First-principles data

Crystal, Symmetry, Case, Theory, Remark, Result
tetragonal SrTiO3, I4/mcm, "Ru on Ti's site, charge +1, spin 3/2, about C1 symmetry, nucleus: Ti with 6 O at 1.87 to 2.04 Å, 3.93 Å from the atom with the most spin, mean of 3 alike", DD-PBE0 on HSE06 geometries, some of the distortion may be the host's own, Voronoi spin population of the atom 0.003 electrons
wet-chemical oxidation of the Si-Ge bond in SiGe (SiH(OH)2-GeH3 cluster) by F⁻-containing aqueous H2O2, -, "3 further explicit waters, etchant at 1 mol/L, its parts already together, multistep oxidation", ωB97M-V/SMD//B3LYP-D4, this method missed its lab check; ωB97M-V's barriers for Ge and SiGe are far above those from measured etch rates, "gas-phase electronic contribution to ΔG‡ at 25 °C 88.1 kJ/mol; implicit solvation contribution to the free energy barrier at 25 °C -31.9 kJ/mol; ZPE correction to the activation free energy at 25 °C -6.2 kJ/mol; thermal enthalpy component of the free energy barrier at 25 °C 1.3 kJ/mol; entropic component of the activation free energy (−TΔS, 25 °C) -0.3 kJ/mol"
CH2 adsorbed on a Ru(0001) slab already carrying 3.1 Me-amd per nm², -, "1.59 nm² cell, Me-amd: N,N'-dimethylacetamidinate", r2SCAN+rVV10//rev-vdW-DF2, the same calculation in rev-vdW-DF2 missed its lab check on clean surfaces, formation energy with CH4(g) and H2(g) as reference states 0.65 eV
c-boron nitride, -, "Mg(B)–V(N) complex, charge +1, spin 1/2, about C3v symmetry, nucleus: B with 4 N at 1.55 to 1.57 Å, 2.56 Å from the atom with the most spin, mean of 3 alike", r2SCAN on HSE06 geometries, in a test radical the isotropic part was over 25% off the all-electron value, ¹¹B Fermi contact term A_iso 2.74 MHz; ¹¹B anisotropic hyperfine constant b (A∥ = a + 2b) 0.75 MHz